DFT results

Within rMS-RPBEl, BaMg2FeH8 (space group P-3m1, trigonal) is found to have a calculated largest energy gap near the Fermi level of 2.083 eV and a calculated energy gap between occupied and unoccupied states of 2.083 eV.

Within HSE06, Pb at the Ag position (site 2 of 2) in Ba2Ag2Se3 (space group P-1, triclinic) (1 in 8) is found to have a calculated largest energy gap near the Fermi level of 1.137 eV, a calculated energy gap between occupied and unoccupied states of 0.787 eV, a total magnetic moment per cell of 1 Bohr magnetons and a maximum local spin moment of 0.233 Bohr magnetons.

Within PBEsol, neutral Se on the Te site (site 2 of 3) in Ga4Se3Te3 (space group Cm, monoclinic) (30-atom cell) is found to have a calculated largest energy gap near the Fermi level of 0.600 eV and a calculated energy gap between occupied and unoccupied states of 0.600 eV.

Within HSE06+D3(BJ), Sb6S2Se3Te4 (space group P1, triclinic) is found to have a calculated largest energy gap near the Fermi level of 0.268 eV and a calculated energy gap between occupied and unoccupied states of 0.268 eV.

Nb substituting for V (site 2 of 8) in V2IrCoGe2 (space group Pm) (1 in 16) was studied in AM05, where its calculated largest energy gap near the Fermi level equals 0.337 eV and its calculated energy gap between occupied and unoccupied states equals 0.337 eV.

Lu at the Nb position in Ba3SrNb2O9 (space group P-3m1, trigonal) (1 in 4) was studied in r²SCAN+rVV10, where its calculated largest energy gap near the Fermi level equals 2.552 eV and its calculated energy gap between occupied and unoccupied states equals 0.438 eV.

Zr substituting for Sc (site 2 of 3) in YSc2InN4 (space group C2/m) (1 in 12) was studied in rev-vdW-DF2, where its calculated largest energy gap near the Fermi level equals 0.774 eV and its calculated energy gap between occupied and unoccupied states equals 0.000 eV.

Within TPSSh, Sb at the P position in BSi2P (space group I-42d, tetragonal) (1 in 16) is found to have a calculated largest energy gap near the Fermi level of 0.775 eV and a calculated energy gap between occupied and unoccupied states of 0.775 eV.

Neutral I on the Cl site in potassium dichloroiodate (space group R-3m, rhombohedral) (28-atom cell) was studied in M05-2X, where its calculated largest energy gap near the Fermi level equals 5.960 eV and its calculated energy gap between occupied and unoccupied states equals 5.960 eV.

Si at the Al position (site 1 of 2) in In2AlN3 (space group Cm, monoclinic) (16.7% Si) was studied in r2SCAN, where its calculated largest energy gap near the Fermi level equals 0.860 eV and its calculated energy gap between occupied and unoccupied states equals 0.000 eV.

A neutral Ge vacancy in a sheet of SrGe2As2 (35-atom cell) was studied in HSEsol, where its calculated largest energy gap near the Fermi level equals 0.581 eV.

A neutral Ta vacancy defect in TaIrO4 (space group C2/m, monoclinic) (48-atom cell) was studied in DD-PBE0, where its calculated largest energy gap near the Fermi level equals 0.671 eV, its calculated energy gap between occupied and unoccupied states equals 0.671 eV, its total magnetic moment per cell equals 3 Bohr magnetons and its maximum local spin moment equals 0.887 Bohr magnetons.